Calculated properties

We ran one-shot HSE06 on r²SCAN+rVV10 orbitals and geometries on a Pca2_1 Hf0.5Zr0.5O2 (101) slab in vacuum (10 cation layers) (polar axis c, Hf and Zr in alternate planes, bare) (remark: not checked against measurements) and found that its energy of the crystal that it was cut from relative to the bulk monoclinic (P21/c) phase is 66.1 meV per cation. We ran LDA on r²SCAN+rVV10 geometries on a free-standing (001) film of 2 cation layers cut from tetragonal (P42/nmc) HfO2 (indexed on a 3.6 × 3.6 × 5.2 Å cell, with 2 H2O taken up on each face per 25 Å² cell) (remark: not checked against measurements) and found that its energy of the crystal that it was cut from relative to the bulk monoclinic (P21/c) phase is 114.6 meV per cation. When a Pca2_1 ZrO2 (001) slab in vacuum (8 cation layers) (polar axis c, in-plane lattice relaxed, with areas as cut, bare, faces named by its polarization as cut) is calculated with HSE06 on r²SCAN+rVV10 geometries (remark: not checked against measurements), the energy of the crystal that it was cut from relative to the bulk monoclinic (P21/c) phase is 62.7 meV per cation.